Computed values

C2H4 overlayer on Rh(100), 1.16 nm² cell
functional: rev-vdW-DF2
mean energy of adsorption per adsorbed species at 0.9 nm⁻² (more negative = stronger binding, zero = unbound): -1.43 eV
mean energy of adsorption per adsorbed species at 1.7 nm⁻² (more negative = stronger binding, zero = unbound): -1.43 eV
mean energy of adsorption per adsorbed species at 2.6 nm⁻² (more negative = stronger binding, zero = unbound): -1.41 eV
mean energy of adsorption per adsorbed species at 3.4 nm⁻² (more negative = stronger binding, zero = unbound): -1.40 eV
mean energy of adsorption per adsorbed species at 4.3 nm⁻² (more negative = stronger binding, zero = unbound): -1.38 eV
mean energy of adsorption per adsorbed species at 5.2 nm⁻² (more negative = stronger binding, zero = unbound): -1.31 eV